Computed values

When Mo(NtBu)2(NMe2)2 adsorbed on α-cristobalite SiO2(101) with 4.9 single silanols per nm² (coverage 0.61 per nm², intact) is calculated with r²SCAN+rVV10 (remark: this method missed its lab check), the energy of adsorption, negative when adsorption is favorable is -1.23 eV. We ran r²SCAN with half a core hole on an O atom (neighbours Zn at 1.86 Å (which has 3 O), Ga at 1.87 Å (4 O), Ga at 1.91 Å (4 O); 2.46 Å from the defect) at an O vacancy (charge 0; the missing O was bonded to 2 Ga and 2 Zn; nearest metals Ga at 1.4 Å, Zn at 1.6 Å, Zn at 2.3 Å, Ga at 2.4 Å and Zn at 3.5 Å) in a-InGaZnO4 (broadened by 1 eV, energy scale aligned to the experimental peak of ZnO) (remark: such values missed their lab check; a learned potential made the glass) and found that its O K-edge absorption onset at a cross section of 0.25 Mb is 532.64 eV, its normalized first moment of the O K-edge XAS spectrum over 528–548 eV is 539.11 eV, its X-ray absorption peak energy Ep (O K edge, 1st of 3 peaks) is 535.9 eV, its hν at the 2nd of 3 O K-edge absorption maxima is 539.6 eV and its energy position of peak 3 of 3 in the O K-edge absorption spectrum is 543.8 eV. When a Se dopant on a N site (SeN) in beta-silicon nitride (substitutional on Wyckoff letter c (multiplicity 2), silicon coordination number 3, mean neighbour distance 1.73 Å) is calculated with DD-RSH-CAM, the closest selenium–silicon distance, charge state -1 is 2.14 angstrom and the Se displacement from the ideal lattice site, charge state -1 is 0.29 angstrom. When the gas-phase reaction ZnMe(vinyl) → ZnHMe + C2H2 is calculated with PBE0-D3(BJ) (remark: not checked against measurements), the molar enthalpy of reaction, Δ_rH_m, at 298 K is 180.0 kJ mol⁻¹ and the ΔS_rxn at 298 K and 1 bar is 119 J/(mol K). When substitutional N on a threefold-coordinated Ge site with three Ge neighbors near the Al2O3/Ge(001) interface (0.3 Å into the germanium from its upper (001) interface with Al2O3 (interface 1)) is calculated with HISS (remark: one site in one model; shallow levels aren't counted; the defect moves or rebonds away from this site), the stable charge state at the Ge VBM is 2 e and the q at EF = E_CBM of Ge is -1 e. We ran transition-state theory on rev-vdW-DF2//r²SCAN+rVV10 on RuO4 adsorbed on a full inhibitor layer of iodoethane (bound by EtI → C2H5* + I*; 2.7 per nm²), less one molecule per cell, on pristine Cu(111) (surface cell area 1.48 nm², p = 10 Pa) (remark: not checked against measurements; with estimated vibrations) and found that its log10 θeq of the intact molecule at 250 °C, neglecting reactions is 0.0. When one impact of a neutral 6.8 eV Xe atom on bare Pt(111) (incident at 45° from the normal, on a line that passes 1.17 Å from Pt at the top and 1.94 Å from Pt at the top, slab at 0 K, depths below the host's highest atom, negative above it) is calculated with r²SCAN molecular dynamics (remark: one trajectory, not a mean), the projectile kinetic energy at 119.8 fs is 2.84 eV, the projectile kinetic energy at 143.7 fs is 3.04 eV, the projectile kinetic energy at 201.3 fs is 3.75 eV, the projectile kinetic energy at 256.4 fs is 3.78 eV, the projectile kinetic energy at 284.1 fs is 3.74 eV and the projectile kinetic energy at 339.7 fs is 3.69 eV. When the reaction (CH3)3CN* → CH3C(CH2)(CH3)N* + H* on W(110) is calculated with rev-vdW-DF2, the C–H distance in the transition state, breaking bond is 1.56 angstrom, the imaginary frequency of the transition state (magnitude, rigid slab) is 1008 cm^-1, the total net Bader charge of the adsorbed species in the TS geometry is -1.23 e and the ΔZPE‡ (forward) is -0.17 eV.